With r2SCAN+rVV10 on rescaled PBEsol geometries, we obtain for the (30-34) face of Ru (elemental ruthenium) (P6<sub>3</sub>/mmc, hexagonal) (non-reconstructed, misoriented from (10-11), terraces capped by a narrowly spaced plane pair, energetically preferred edge termination at the PBEsol level, its lowest-coordination site being Ru with 7 nearest neighbors) (remark: not checked against measurements) a γ<sub>surf</sub> of 3.6 J/m^2.
With RPBE//rev-vdW-DF2, we obtain for the decomposition of surface-bound BF<sub>3</sub> to surface-bound BF<sub>2</sub> and fluorine adatom on Rh(111) (remark: the reactant is unbound in this method, so this means little) an activation energy (E<sub>a</sub>) relative to the adsorbed reactant state of 1.41 eV.
Calculations on the ionization equilibrium H<sub>2</sub>O<sub>2</sub> ⇌ H⁺ + HO<sub>2</sub>⁻ (aqueous) (ligand, in any protonation state: peroxide) with LC-ωPBE-D3(BJ)/SMD//B3LYP-D4 with no outer waters and a literature proton hydration energy (remark: the same calculation in ωB97M-V/SMD missed its lab check; the method's mean absolute error on like measurements is 3.8 log units) yield a −log₁₀ K<sub>a</sub> (T = 25 °C) of 19.8.
Calculations on an ordered monolayer of the silanetriol C11H26O4Si (O-H* + R-Si(OH)3 → O-Si(OH)2R* + H2O, R = 11-hydroxyundecyl) on β-Si<sub>3</sub>N<sub>4</sub>(0001) with surface densities of 6.0 nm⁻² for OH and 6.0 nm⁻² for NH (molecules packed at 2 per nm², 1 to a cell) with BEEF-vdW on rev-vdW-DF2 geometries (remark: this kind of calculation missed its lab check; such changes were mostly too negative; the silanes aren't cross-linked) yield a ΔWF upon coating (vacuum-level offset, band bending not included) of -0.78 eV.
With PBE0-D3(BJ)//ωB97X-D3(BJ), we obtain for the gas-phase ligand exchange Rh(acac)(cod) + Zn(C2H5)2 → Rh(C2H5)(cod) + Zn(C2H5)(acac) (acac: acetylacetonate, cod: 1,5-cyclooctadiene) (remark: not checked against measurements) a H(products) − H(reactants) at 298 K of 22.9 kJ/mol.
Calculations on the entrance-channel complex of the protolysis PtCl2(CO)2(g) + CH3CH(CH3)OH(g) → Pt(CH3CH(CH3)O)Cl(CO)2(g) + HCl(g) (singlet spin state) with ωB97M-V//ωB97X-D3(BJ) (remark: not checked against measurements) yield an enthalpy relative to the separated reactants at 298 K of -30.5 kJ/mol.
Calculations on Hf<sub>0.5</sub>Zr<sub>0.5</sub>O<sub>2</sub> in the tetragonal P42/nmc structure with Lu replacing 18.8% of the cations, charge-balanced by vacancies on 4.69% of the O sites (fully relaxed Hf<sub>13</sub>Zr<sub>13</sub>Lu<sub>6</sub>O<sub>61</sub> supercell, one special quasi-random structure) with GGA-PBEsol (remark: not checked against measurements; nearer to cubic than to tetragonal) yield a smallest pseudocubic lattice constant of 5.097 Å, a middle pseudocubic lattice parameter of 5.107 Å and a largest of the three pseudocubic cell lengths of 5.110 Å.
Calculations on the protolytic elimination of H<sub>2</sub> from GeH<sub>4</sub> + HCl to form GeH<sub>3</sub>Cl in the gas phase with ωB97M-V//ωB97X-D3(BJ) (remark: this method missed its lab check on activation energies) yield an activation enthalpy at 298 K relative to the separated reactants on the singlet surface of 169.0 kJ/mol.
With RPBE, we obtain for Cd at the Σ5 (210)[001] symmetric tilt grain boundary in fcc Al (one solute atom per 0.89 nm²) (remark: the same calculation in r2SCAN missed its lab check) an E<sub>seg</sub> at the most favorable segregation site, relative to a substitutional site in bulk Al (negative if bound) of -0.48 eV.
With r2SCAN + Boltzmann transport, we obtain for hexagonal rhenium diboride (P6<sub>3</sub>/mmc, hexagonal) (remark: this method missed its lab check) an electrical resistivity due to phonon scattering at 673 K, current along a of 33.8 uOhm cm, a ρ<sub>ph</sub> along the c axis at 673 K of 8.84 uOhm cm and an orientationally averaged phonon-limited resistivity at 673 K of 17.4 uOhm cm.
With r²SCAN, we obtain for an O atom (bonded to 3 In and 1 Ga; 2.88 Å from the defect) at interstitial H (charge +1; as a hydroxyl; nearest metals In at 2.4 Å, In at 2.8 Å, Zn at 2.8 Å, In at 2.8 Å and In at 2.9 Å) in a-InGaZnO (In:Ga:Zn = 3:1:1) (remark: such values missed their lab check; a learned potential made the glass; the sign means little, as η is near 1) a ¹⁷O quadrupole coupling constant (C_Q) of 2.51 MHz and a quadrupole asymmetry parameter η of 0.94.
With r²SCAN, we obtain for a Ga atom (bonded to 4 O; 3.61 Å from the defect) at interstitial H (charge -1; as H on metal; nearest metals In at 1.8 Å, Ga at 2.8 Å, In at 3.1 Å, In at 3.1 Å and Zn at 3.2 Å) in amorphous InGaZnO<sub>4</sub> with a low mass density of 4.75 g cm⁻³ (remark: not checked against measurements; a learned potential made the glass; usually not the lowest form at this charge; without the cell's charged background, about 0.2 eV higher per unit of positive charge; with the core hole its sign may differ) an initial-state Ga 1s binding energy relative to the average for gallium in the defect-free film of -0.21 eV and an initial-state chemical shift of the Ga 1s XPS binding energy from the same atom's defect-free value of -0.05 eV.
Calculations on the band of the Si-H stretch of SiH2 bonded to Cl and O (2 modes per cell) at the reacting site after the step O-H* + SiH2Cl2 → O-SiH2Cl* + HCl on hydroxylated α-Al2O3(0001), with 15.3 bridging OH per nm² (1.4 nm² cell) with r2SCAN+rVV10 (remark: such values missed their lab check in r2SCAN+rVV10; the product may have lower forms) yield an intensity-weighted band centre (harmonic) of 2226 1/cm, an anharmonic wavenumber estimated from a Morse potential of 2146 1/cm and a harmonic wavenumber after deuteration (H → D) of 1601 1/cm.
Calculations on the gas-phase reaction Sr(NMe2)2 → SrH(NMe2) + MeN=CH2 with CCSD(T)//PBE0-D3(BJ) (remark: not checked against measurements; the saddle lies below the separated products) yield a ΔH‡ (298 K), one step of 89.9 kJ/mol.
With r²SCAN, we obtain for a Zn atom (bonded to 4 O; 3.55 Å from the defect) at an O vacancy holding one H (charge -1; as H on metal; the missing O was bonded to 2 In and 1 Zn; nearest metals In at 1.9 Å, Zn at 2.1 Å, In at 2.2 Å, In at 3.2 Å and Zn at 3.6 Å) in amorphous In-Zn oxide (In:Zn = 1:1) (remark: such values missed their lab check; a learned potential made the glass; the structure isn't a minimum in HSE06; it may ionize in a larger cell; metals trap two of the electrons, and in HSE06 such forms are almost never as stable as charge +1) a ⁶⁷Zn quadrupole coupling constant (C_Q) of -10.2 MHz and a quadrupole asymmetry parameter η of 0.76.
With r²SCAN, we obtain for interstitial C in beta-Ga2O3 (C2/m) (charge +2) an O Bader charge averaged over 2 atoms located 1.3 Å from the center of the defect of -1.29 e, a Bader charge of one Ga atom 2.0 Å from the defect center of 1.80 e, an O Bader charge averaged over 2 atoms located 2.6 Å from the center of the defect of -1.29 e, a Bader charge of one Ga atom 2.8 Å from the defect center (lower value of the 2 types at that distance) of 1.90 e, an average Bader charge of 2 Ga atoms 2.8 Å from the defect center (higher-valued of 2 types at that distance) of 1.99 e and a Bader charge of one O atom 2.8 Å from the defect center of -1.30 e.